| compound | case | method | remark | result |
|---|---|---|---|---|
| Fe + Kr system (two neutral atoms in free space) | lowest potential curve found, separated-atom asymptote set to zero | scalar-relativistic LDA | not checked against measurements | E_int at R = 0.6 Å 851.6 eV; E_int at R = 0.7 Å 500.0 eV; E_int at R = 0.8 Å 296.4 eV; E_int at R = 0.9 Å 176.0 eV; E_int at R = 1 Å 109.2 eV; E_int at R = 1.1 Å 68.67 eV |
| Pd + Os system (two neutral atoms in free space) | lowest potential curve found, separated-atom asymptote set to zero | scalar-relativistic CCSD(T) | not checked against measurements; lacks spin-orbit coupling, which matters here | E_int at R = 2 Å -0.302 eV; E_int at R = 2.2 Å -1.658 eV |